Simulation summary

crystal & space group & case & functional & remark & result \\
\hline
reaction Ir(cod)(Cp)* + O* → Ir(cyclo[CCHCHCHCH])(cod)* + OH* on Ir(100) & - & cod: 1,5-cyclooctadiene & harmonic transition-state theory on rev-vdW-DF2 & this method missed its lab check on barriers; a lower minimum lies just before the saddle & log10 of the forward rate coefficient in s⁻¹ per surface site at 200 °C, for unit coverages of the reactants 9.4; log10 of the forward rate coefficient in s⁻¹ per surface site at 300 °C, for unit coverages of the reactants 9.9; log10 of the forward rate coefficient in s⁻¹ per surface site at 400 °C, for unit coverages of the reactants 10.3 \\
the gas-phase dissociative ionization e⁻ + InCl2(iPr-amd) → InCl(iPr-amd) + Cl⁺ + 2 e⁻ & - & iPr-amd: N,N'-diisopropylacetamidinato & ωB97M-V//ωB97X-D3(BJ) & not checked against measurements & thermochemical threshold at 0 K 17.10 eV \\
orthorhombic (Pca2_1) HfO$_2$(001) ferroelectric capacitor with W(110) electrodes at zero bias & - & 8 cation planes thick, bcc W strained to fit the film, abrupt single-domain model, polarization counted from cubic fluorite, with 1/2 O removed and 1/2 N added for each outermost cation at its top interface, polarized away from the top interface & PBEsol on r2SCAN+rVV10 geometries & not checked against measurements & out-of-plane electric field in the film (negative when opposite to the polarization) 3.0 MV/cm \\
wz-AlN:Mg,Si with 8.33% Mg and 8.33% Si as percentages of all cation sites & - & -1% biaxially strained (0001) film, disorder represented by a single Al$_{40}$Mg$_4$Si$_4$N$_{48}$ SQS, concerted polarization flip through the flat-layered hexagonal structure & PBEsol & the same calculation in r2SCAN+rVV10 missed its lab check; real films switch at far lower fields & E$_c$ (intrinsic, max. path slope, forward) 39.9 MV/cm; ideal coercive field from the steepest point of the switching energy profile, backward 39.4 MV/cm \\
orthorhombic (Pca2_1) Hf$_{0.5}$Zr$_{0.5}$O$_2$(001) ferroelectric capacitor with V(110) electrodes at zero bias & - & 8 cation planes thick, ordered alloy, bcc V strained to fit the film, abrupt single-domain model, polarization counted from cubic fluorite, polarized from bottom to top, with one O moved from the film's outermost layer into the electrode at the bottom interface, one per 79 Å², neutral cell & LDA on r2SCAN+rVV10 geometries & the same calculation in r2SCAN+rVV10 missed its lab check & reaction energy for oxygen transfer from the film into the electrode 0.82 eV \\
NO on the mixed silicon/titanium-terminated Ti$_5$Si$_3$ (0001) surface & - & - & detailed balance with unit sticking on r2SCAN+rVV10//rev-vdW-DF2 & the same calculation in rev-vdW-DF2 missed its lab check on binding energies; run without spin, with rev-vdW-DF2's change with spin added; the program warned about an electronic state & desorption rate constant at 200 °C, log10(k/s⁻¹) -33.9; desorption rate constant at 300 °C, log10(k/s⁻¹) -25.0; desorption rate constant at 400 °C, log10(k/s⁻¹) -18.9 \\
θ-TaN & P$\bar{6}$m2 & $\mathrm{V_{Ta}}$-mediated $\mathrm{Pd_{Ta}}$ diffusion, path: the lowest for long-range travel within one plane & PBEsol & a rival form or path lies close; not checked against measurements & lowest eigenvalue of the saddle-point elastic dipole tensor relative to the orientation-averaged ground state (positive for lattice expansion) 1.3 eV; intermediate principal component of the activation elastic dipole, saddle point minus orientation-averaged ground state (positive if it expands the crystal) 3.0 eV; largest principal value of the saddle-point elastic dipole tensor relative to the orientationally averaged ground-state dipole tensor (positive for lattice expansion) 15.2 eV \\
amorphous indium-zinc oxide (1:1 In:Zn) & - & 11 non-hydroxyl O atoms (those within 4 Å of the defect) at interstitial H (charge +1; as a hydroxyl; nearest metals Zn at 2.5 Å, Zn at 2.6 Å, Zn at 2.6 Å, In at 2.6 Å and In at 2.8 Å) & r²SCAN & not checked against measurements; a learned potential made the glass; without the cell's charged background, about 0.2 eV higher per unit of positive charge & mean O 1s binding energy shift in the initial-state approximation, relative to the same atoms without the defect 0.06 eV \\
hydroxylated monoclinic HfO$_2$ ($\bar{1}$11) facet with 2.3 terminal OH and 2.3 μ-OH groups per nm² & - & reacted Ta(NtBu)(NEt2)3 (turned into C16H40N4Ta (with H from the slab, on O)), adsorbed at a surface density of 0.57 × 10¹⁴ per cm² & r2SCAN on r2SCAN+rVV10 geometries & other products may be lower & adsorption-induced vacuum level shift ΔE$_{vac}$ (relative to the surface without adsorbate) -0.52 eV \\
one adsorbed rhodium atom at a step with a triangular microfacet (B type) on the (111) surface of platinum & - & - & PBEsol & the same calculation in r2SCAN+rVV10 missed its lab check on metal adatoms; functionals disagree on its spin & E$_{ads}$ at the step foot (vs. free atom, negative = bound) -5.656 eV \\
reaction Ru(PF$_3$)$_2$* → Ru(PF$_3$)* + PF$_3$* on Ru/Si-terminated CsCl-type RuSi(110) precovered with 14.4 Si per nm² & - & surface cell area 0.97 nm² & optB88-vdW//rev-vdW-DF2 & the same calculation in rev-vdW-DF2 missed its lab check on clean surfaces' barriers; an adsorbed state may be short-lived; the barrier may be too high, as the path starts above the reactants' lowest state; the surface itself rearranges & reverse activation energy relative to the separately adsorbed products 1.22 eV \\
antipolar Pbca phase of HfO$_2$ with Y and Ta substituted on 6.25% and 6.25% of the cation sites, respectively & - & in-plane lattice fixed to the polar phase's (001) plane at +2% biaxial strain, most stable orientation of this phase, one Hf$_{28}$Y$_2$Ta$_2$O$_{64}$ special quasirandom structure & r2SCAN+rVV10 & not checked against measurements & energy referenced to the polar Pca21 film -24.4 meV per formula unit \\
amorphous gallium-zinc oxide (1:1 Ga:Zn) & - & Ga atom (bonded to 4 O; 3.81 Å from the defect) at interstitial H (charge +1; as a hydroxyl; nearest metals Ga at 2.4 Å, Zn at 2.7 Å, Ga at 2.8 Å, Zn at 2.8 Å and Ga at 3.4 Å) & r²SCAN & not checked against measurements; a learned potential made the glass; without the cell's charged background, about 0.2 eV higher per unit of positive charge; with the core hole its sign may differ & initial-state ΔBE(Ga 1s) vs. the Ga mean in the defect-free film 0.08 eV; initial-state ΔBE(Ga 1s) vs. the same atom without the defect 0.01 eV \\
amorphous In$_2$O$_3$ & - & In atom (bonded to 5 O at 2.06 to 2.20 Å), undefected host, quenched structure no. 6 & r²SCAN & such values missed their lab check, which had only other elements; a learned potential made the glass & quadrupole coupling constant C_Q of ¹¹⁵In 191 MHz; asymmetry parameter of the nuclear quadrupole interaction 0.71 \\
wurtzite ZnO & - & substitutional Pb on the Zn site ($\mathrm{Pb_{Zn}}$), total spin moment of 0 μB in the +2 charge state and 1 μB in the +1 charge state & r2SCAN + one-dimensional multiphonon theory with HSE06 coupling & from an extrapolated curve; near or past the s-wave limit, so it only shows fast capture; such values missed their lab check badly, and real capture can be far faster & electron capture cross section by direct multiphonon emission at 300 K for the defect in charge state +2 8.4e-13 cm² \\
elementary step CH$_3$CCHCCH$_2$* → CH$_2$CCHCCH$_2$* + H* on the Al/Cu-terminated η2-CuAl(001) surface, with cell axes ordered b < c < a & - & - & r2SCAN+rVV10//rev-vdW-DF2 & the same calculation in rev-vdW-DF2 missed its lab check & activation barrier relative to the adsorbed reactant 1.39 eV \\